At the r²SCAN level, Ta5Be2As [#140] shows a bulk modulus K of 210 GPa.